Compound, Space group, Method, Result
Pd2SiGe, "Pmc21, no. 26", DFT (PBEsol), average distance from Ge to its 8 nearest neighbors 2.618 Å
Pd4Si3Ge, "Pm, no. 6", DFT (PBEsol), average distance from Ge to its 8 nearest neighbors 2.620 Å; average distance from Si to its 8 nearest neighbors 2.583 Å